Computed values

compound, symmetry, case, functional, surface energy γ [J/m²]
uzonite (As4S5), -, (10-2) slab, r2SCAN+rVV10, 0.18
La4As3, "I-43d, cubic", (332) slab, GGA-PBEsol, 1.04
Cd2Ge2SbAs3, "C2, monoclinic", (310) slab, r2SCAN+rVV10, 0.73
Nb3V, Cmcm, (010) surface, r2SCAN meta-GGA, 2.17
SmPt3B, "P4mm, tetragonal", (001) slab, r2SCAN meta-GGA, 1.45
Hf2N, "P-3m1, trigonal", (01-12) slab, r2SCAN meta-GGA, 2.22
Ba2SiSe2S2, P21/m, (10-2) surface, r2SCAN+rVV10, 0.51
CaSnO3, "Pnma, orthorhombic", (112) slab, r2SCAN meta-GGA, 1.45